Simulation summary

Task: estimate the DFT-HSE06 result for a (010)-oriented Ba₂SbSnP surface in P2₁/m, no. 11 (6.9 Å thick layer).
Answer: theoretical lowest direct band-gap energy E_dir 1.282 eV